DFT results

| compound | symmetry | system | functional | remark | result | lab value |
|---|---|---|---|---|---|---|
| CaZn | Cmcm, No. 63 | (010) slab | r2SCAN | - | adsorption energy of whole CH4 in r2SCAN -0.08 eV | - |
| rhombohedral KNbO3 | R3m | - | r2SCAN | - | density 4.60 g/cm³; energy above competing phases -65 meV/atom; cohesive energy 5.92 eV/atom | KNbO3 (perovskite type): density = 4.62 g/cm³ (X-ray cell volume) |
| Mg<sub>3</sub>Pt<sub>5</sub> | Cmmm, No. 65 | (111) slab | r2SCAN+rVV10 | - | surface energy 2.02 J/m² | - |
| Hg<sub>7</sub>Cd<sub>24</sub>NbTe<sub>32</sub> | Cm, No. 8 | - | r2SCAN+rVV10 | - | energy of formation -0.40 eV per atom | - |
| Nd<sub>3</sub>Dy | P6<sub>3</sub>/mmc, No. 194 | (30-31) slab | r2SCAN+rVV10 | - | surface energy 1.05 J/m² | - |
| BiAlSe<sub>3</sub> | P2<sub>1</sub>/c, No. 14 | - | HSE06+D3 | - | volume 26.1 Å³ per atom | - |
| K<sub>2</sub>Th<sub>2</sub>Se<sub>5</sub> | Cmce, No. 64 | - | r2SCAN+rVV10 | - | volume 29.2 Å³ per atom | - |
| Rh3Cu2Sb | P-3m1 | (0001) surface | r2SCAN+rVV10 | - | surface energy 2.15 J/m² | - |
| MgBeSe<sub>2</sub> | I-42d, No. 122 | - | r2SCAN+rVV10 | - | energy of the cheapest swap of two unlike atoms 0.41 eV | - |
| YFe4Al8 | I4/mmm | (100) surface | r2SCAN | on the YAl4 side of (100), nearest to Al and Y, at a higher saddle than the lowest, with the bond at 1.45 Å | transition-state energy for splitting H2O in r2SCAN -0.02 eV | - |
| NbNi<sub>2</sub>Ir | Cmcm, No. 63 | - | r2SCAN | - | density 12.81 g/cm³; energy above competing phases -19 meV/atom; cohesive energy 6.15 eV/atom; states at Fermi level 0.37 per eV per atom | - |
| VMo<sub>31</sub>O<sub>48</sub> | R3, No. 146 | - | r2SCAN+U | - | largest atomic moment 1.70 μB; magnetisation 0.01 T; lead of parallel spins over the best other order -199 meV per magnetic atom | - |
| ZrTi<sub>2</sub>O<sub>6</sub> | P1, No. 1 | neutral Zr vacancy (VZr) | r2SCAN | - | change of the net moment by a vacancy 2 μB | - |
| K<sub>3</sub>Zn<sub>2</sub>F<sub>7</sub> | I4/mmm, No. 139 | - | HSE06 | - | energy of formation -2.73 eV per atom | - |
| Nb<sub>5</sub>N<sub>6</sub> | P6<sub>3</sub>/mcm, No. 193 | Mn interstitial (Mn<sub>i</sub>) | r2SCAN | - | binding energy of one added Mn atom -0.30 eV; volume that one added Mn atom takes up 5.5 Å³; change of the cell's net moment with one Mn atom added 4.12 μB | - |
| LaMoO<sub>4</sub> | I4<sub>1</sub>/a, No. 88 | - | PBEsol | - | largest atomic moment 0.38 μB; magnetisation 0.00 T; lead of parallel spins over the best other order -2 meV per magnetic atom | - |